Computed values

HSE06 predicts that Ca12IrV7O32 (P1, no. 1) has a theoretical band gap Eg of 2.78 eV.

r²SCAN predicts that CrCoP (Pnma) (remark: the magnetic order is undecided) has a maximum atomic magnetic moment μ_max of 2.87 Bohr magnetons, a magnetisation μ0M of 0.48 T, a magnitude of the spin polarisation of the Fermi-level density of states of 6 % and a lowest energy among non-FM spin configurations, referenced to FM of -69 meV per magnetic atom.

r²SCAN, for its lowest face gives In6TeO12 (R-3) a surface energy γ of 0.84 J/m^2 and a surface ionization energy of 7.16 eV.

r²SCAN gives orthorhombic Ba2SiO4(001) an E_vac − E_VBM of 3.94 eV.

r²SCAN+rVV10 predicts that YInSe3 (R3m) has a total magnetic moment per atom of 0.00 μB/atom.

r²SCAN gives CdAl4Sb4S (Imm2, no. 44) a mass per unit volume of 4.32 g/cm3, an energy above the convex hull of competing phases of 14 meV atom⁻¹ and an atomization energy per atom of 3.25 eV atom⁻¹.

r²SCAN+rVV10 predicts that ScTiSb(001) (I4/mmm, no. 139) has a vacuum work function of 2.86 eV.

r²SCAN predicts that Mg3Pt (P63/mmc) has a G-modulus of 26 GPa and a Young's modulus of 70 GPa.

r²SCAN gives arsenic dissolved at low concentration in Zr4CN3 (R-3m, no. 166) an enthalpy of solution of As of 0.81 eV, an As solution enthalpy at saturation of 3.07 eV and a change in crystal volume on incorporating a single arsenic impurity of 13.3 Å³.

DD-RSH-CAM with spin-orbit coupling predicts that LiNbO3-type ZnTiO3 has a theoretical lowest direct band-to-band transition energy minus band gap in DD-RSH-CAM of 0.09 eV.

r²SCAN predicts that Zr2PdGa3 (Cm, no. 8) has a mass per unit volume of 7.89 g/cm3, an energy above the convex hull of competing phases of 14 meV atom⁻¹, an atomization energy per atom of 4.72 eV atom⁻¹ and a D(EF) of 0.43 per eV per atom.

r²SCAN predicts that K2SiAs2(110) (Ibam, no. 72) has a surface energy per unit area of 0.25 J/m^2.

r²SCAN+rVV10 gives the (112) surface of Ca2ScO3 (Immm) a vacuum work function of 3.19 eV.

r²SCAN predicts that Sc6GeTe5 (P-62m, no. 189) has an E_f of -1.31 eV atom⁻¹.

r²SCAN gives Pr2HgSi2 (P4/mbm, no. 127) (remark: 4f moments left out) a total magnetic moment per atom of 0.00 μB/atom.

r²SCAN predicts that HfTa5C5 (Cm, no. 8) has a total magnetic moment per atom of 0.00 μB/atom.